Computed values

r2SCAN gives Ba$_2$MnZn$_2$As$_2$O$_2$ (I4/mmm) (-0.5% (001) biaxial strain) a DOS within ~0.2 eV of E$_F$ of 0.053 states/eV per atom, a spin polarisation near the Fermi level of 41.84 %, a maximum local spin moment of 4.162 μB, an elastic strain energy of 0.507 meV/atom and a mean in-plane stress σ$_∥$ (positive = tensile) of -0.851 GPa.

PBEsol predicts that RbAlBr$_3$Cl$_3$ (P1) has a computed VBM–CBM gap of 2.21 eV.

HSE06 gives Fe$_2$Zn$_2$Ge (P-3m1) a volume of 15.5 Å^3/atom.

r2SCAN gives TiRuAl$_2$ (F-43m) (+2.4% biaxial strain parallel to (001), zero out-of-plane strain) a mean nearest-neighbour distance of 2.692 Å, a shortest bond length from Ti to its first coordination sphere of 2.692 Å and a longest center-to-vertex distance in the Ti coordination polyhedron of 2.692 Å.